r2SCAN+rVV10 predicts that CuCoIn2Se5 in P-3 has a crystal density of 5.75 g/cm^3, an E_hull (compound itself excluded from the hull) of 130 meV atom⁻¹, a cohesive energy of 3.50 eV per atom and a DOS(EF) of 0.16 per eV per atom.

DFT (r2SCAN) predicts that Y2Ge3N4 in I-4m2 has an enthalpy of formation of -0.75 eV per atom.

DFT-PBEsol gives Lu2Co15Ru2 in R-3m an enthalpy of formation of -0.06 eV per atom.

r2SCAN+U gives Ti3V2O8 in P42/nnm a net magnetization of 0.00 μB/atom.